First-principles data

Os-Al compound OsAl in Pm$\bar{3}$m, self-supporting film (orientation (111), thickness 0.43 nm), 5 atomic layers, both faces Al-terminated by RPBE on rescaled r²SCAN geometries (remark: functionals differ widely on its moments) => max. site magnetic moment 0.00 μB
elemental iron in Im$\bar{3}$m, (100) cleavage through a layer of substitutional Sn on Fe sites, 3.22 Sn per nm² or 1 per 4 primitive cells of the plane, neutral cell, cut between atomic planes 1.39 Å apart by GGA-PBEsol => maximum atomic moment m$_{max}$ at a rigid cleavage opening of 0.25 Å 2.49 μB, maximum atomic moment m$_{max}$ at a rigid cleavage opening of 0.45 Å 2.59 μB, maximum atomic moment m$_{max}$ at a rigid cleavage opening of 0.59 Å 2.63 μB, maximum atomic moment m$_{max}$ at a rigid cleavage opening of 0.65 Å 2.65 μB, maximum atomic moment m$_{max}$ at a rigid cleavage opening of 0.9 Å 2.71 μB, maximum atomic moment m$_{max}$ at a rigid cleavage opening of 1.4 Å 2.84 μB
tantalum monophosphide in I4$_{1}$md, self-supporting film (orientation (001), thickness 0.57 nm), 4 atomic layers, unlike faces with the top one Ta-terminated, with 9 H atoms/nm² adsorbed in an ordered layer on the top face by r²SCAN (remark: the relaxation wasn't fully converged; magnetic here, unlike the bulk, perhaps spuriously; functionals differ widely on its moments) => max. site magnetic moment 0.27 μB, minimum atomic magnetic moment m$_{min}$ (negative when opposite to the largest moment) -0.01 μB, net magnetic moment per 5-atom cell (sum of atomic moments) 0.34 μB
trimolybdenum silicide in Pm$\bar{3}$n, self-supporting film (orientation (100), thickness 0.18 nm), 1 atomic layer, both faces Mo/Si-terminated by RPBE on rescaled r²SCAN geometries (remark: partly reconstructed from the ideal cut; functionals differ widely on its moments) => max. site magnetic moment 0.81 μB, minimum atomic magnetic moment m$_{min}$ (negative when opposite to the largest moment) -0.81 μB, net magnetic moment per 3-atom cell (sum of atomic moments) 0.00 μB
titanium in P6$_{3}$/mmc, self-supporting film (orientation (0001), thickness 3.94 nm), 17 atomic layers by RPBE on rescaled r²SCAN geometries (remark: functionals differ widely on its moments) => max. site magnetic moment 0.71 μB, minimum atomic magnetic moment m$_{min}$ (negative when opposite to the largest moment) -0.14 μB, net magnetic moment per 17-atom cell (sum of atomic moments) 1.18 μB
dinickel silicide in Pnma, isolated [001] nanowire with a diameter of 0.76 nm, made, 30 atoms per repeat, as Ni20Si10 by RPBE on rescaled r²SCAN geometries => max. site magnetic moment 0.22 μB, minimum atomic magnetic moment m$_{min}$ (negative when opposite to the largest moment) 0.00 μB, net magnetic moment per 30-atom cell (sum of atomic moments) 1.56 μB
CoSi in P213, free-standing 0.76 nm thick (111) film, 12 atomic layers, unlike faces with the top one Co-terminated and cut 0.71 Å above the next Si layer, with 3 F atoms/nm² adsorbed in an ordered layer on the top face by RPBE on rescaled r²SCAN geometries (remark: functionals differ widely on its moments) => max. site magnetic moment 0.72 μB, minimum atomic magnetic moment m$_{min}$ (negative when opposite to the largest moment) -0.38 μB, net magnetic moment per 25-atom cell (sum of atomic moments) 4.22 μB
AlN in P63mc, cleavage through a sheet of Te on N sites in the (10-10) plane, wurtzite structure, 1.62 Te per nm² or 1 per 4 primitive cells of the plane, neutral cell, cut between atomic planes 1.79 Å apart, with Al and N outermost on both sides by r²SCAN => maximum atomic moment m$_{max}$ in the large-separation limit of rigid cleavage 0.07 μB
ditantalum silicide in I4/mcm, isolated [110] nanowire with a diameter of 0.84 nm, made, 30 atoms per repeat, as Ta20Si10 by r²SCAN (remark: partly reconstructed from the ideal cut; magnetic here, unlike the bulk, perhaps spuriously; another spin state competes) => max. site magnetic moment 0.19 μB, minimum atomic magnetic moment m$_{min}$ (negative when opposite to the largest moment) -0.03 μB, net magnetic moment per 30-atom cell (sum of atomic moments) 0.87 μB
tantalum monocarbide in Fm$\bar{3}$m, isolated [110] nanowire with a diameter of 0.79 nm, made, 14 atoms per repeat, as Ta7C7 by r²SCAN (remark: magnetic here, unlike the bulk, perhaps spuriously; functionals differ widely on its moments; another spin state competes) => max. site magnetic moment 0.38 μB, minimum atomic magnetic moment m$_{min}$ (negative when opposite to the largest moment) -0.02 μB, net magnetic moment per 14-atom cell (sum of atomic moments) 0.79 μB
Mo-Al compound Mo$_{3}$Al in Pm$\bar{3}$n, isolated [111] nanowire with a diameter of 0.42 nm, made, 8 atoms per repeat, as Al2Mo6 by RPBE on rescaled r²SCAN geometries (remark: partly reconstructed from the ideal cut) => max. site magnetic moment 0.54 μB, minimum atomic magnetic moment m$_{min}$ (negative when opposite to the largest moment) -0.21 μB, net magnetic moment per 8-atom cell (sum of atomic moments) 1.38 μB
hafnium disilicide in Cmcm, isolated [001] nanowire with a diameter of 0.41 nm, made, 3 atoms per repeat, as HfSi2 by PBEsol on rescaled r²SCAN geometries (remark: functionals differ widely on its moments) => max. site magnetic moment 0.00 μB
Rh in Fm-3m, cleavage through a sheet of Mo on Rh sites in the (111) plane, 4.0 Mo per nm² or 1 per 4 primitive cells of the plane, neutral cell, cut between atomic planes 2.19 Å apart by r²SCAN (remark: r2SCAN probably overstates the clean faces' magnetism) => maximum atomic moment m$_{max}$ at a rigid cleavage opening of 1.4 Å 0.42 μB, maximum atomic moment m$_{max}$ at a rigid cleavage opening of 2.2 Å 0.49 μB, maximum atomic moment m$_{max}$ in the large-separation limit of rigid cleavage 0.45 μB
nickel disilicide in Fm$\bar{3}$m, self-supporting film (orientation (111), thickness 0.62 nm), 6 atomic layers, both faces Si-terminated and cut 0.78 Å above the next Ni layer by r²SCAN (remark: magnetic here, unlike the bulk, perhaps spuriously; another spin state competes) => max. site magnetic moment 0.05 μB, minimum atomic magnetic moment m$_{min}$ (negative when opposite to the largest moment) 0.01 μB, net magnetic moment per 6-atom cell (sum of atomic moments) 0.22 μB
niobium metal in Im$\bar{3}$m, isolated [110] nanowire with a diameter of 1.54 nm, made, 48 atoms per repeat by r²SCAN (remark: magnetic here, unlike the bulk, perhaps spuriously; functionals differ widely on its moments; its moments gain little, and may vanish with more k-points) => max. site magnetic moment 0.43 μB, minimum atomic magnetic moment m$_{min}$ (negative when opposite to the largest moment) -0.43 μB, net magnetic moment per 48-atom cell (sum of atomic moments) 0.04 μB
niobium monoarsenide in I4$_{1}$md, self-supporting film (orientation (112), thickness 1.13 nm), 10 atomic layers, unlike faces with the top one Nb-terminated, with 3.2 Cl atoms/nm² adsorbed in an ordered layer on the top face by r²SCAN (remark: magnetic here, unlike the bulk, perhaps spuriously; functionals differ widely on its moments) => max. site magnetic moment 0.74 μB, minimum atomic magnetic moment m$_{min}$ (negative when opposite to the largest moment) -0.03 μB, net magnetic moment per 21-atom cell (sum of atomic moments) 2.42 μB